Computed values

- orthorhombic CaInZn in Pnma, neutral vacant calcium site, 24-atom cell, from the pure elements: MACE-MPA-0 (machine-learned potential) energy of formation 2.10 eV
- (10-10)-oriented hexagonal Al<sub>3</sub>Ge<sub>2</sub>Mg<sub>3</sub>Zn surface in P-62m, 11.7 Å film: DFT (LDA) (remark: doubtful: it includes the strain energy of another functional's geometry) surface energy σ 0.96 J m-2